At the HSE06 level, C on Si's site next to a vacancy of Si in 4H-SiC (space group P63mc) (4H polytype, charge -2, spin 1, on the hexagonal site of Si and the quasi-cubic site of Si, about C1 symmetry, nucleus: C with 1 C at 1.57 Å and 2 Si at 1.89 Å, with the most spin) shows an isotropic HFCC for ¹³C of 62.4 MHz, a ¹³C anisotropic hyperfine parameter b (A∥ = a + 2b) of 32.3 MHz, a N↑ − N↓ in the atom's Voronoi cell of 0.720 electrons, a local s-channel spin population (PAW-sphere projection) of 0.030 electrons and a site-projected net spin of p character (PAW sphere) of 0.366 electrons.
According to PBEsol on HSE06 geometries, F_C in diamond (C) (charge 0, spin 3/2, about C3v symmetry, nucleus: C with 4 C at 1.54 to 1.55 Å, 2.52 Å from the atom with the most spin, mean of 3 alike) (remark: a state with opposed spins is lower; not HSE06's ground state) has an isotropic HFCC for ¹³C of 7.27 MHz, a ¹³C anisotropic hyperfine parameter b (A∥ = a + 2b) of -0.45 MHz and a N↑ − N↓ in the atom's Voronoi cell of 0.020 electrons.